Simulation summary

A copper-on-zinc substitution in a sheet of MgMnZn<sub>2</sub>Cl<sub>8</sub> (1 in 6) was studied in PBE, where its WF equals 6.4 eV.
Within HSE06@PBE, a neutral selenium vacancy defect in Ga<sub>4</sub>SeS<sub>3</sub> [P3m1, #156] (under -2.4% of biaxial strain in the (0001) plane, 32-atom cell) is found to have a calculated largest energy gap near the Fermi level of 1.142 eV and a calculated occupied-unoccupied gap of 1.142 eV.